Calculated properties

PBEsol predicts that a neutral As-on-In antisite in InGa3As4 (Pmm2) (32-atom cell) has a calculated E_gap (HOMO-LUMO) of 0.048 eV.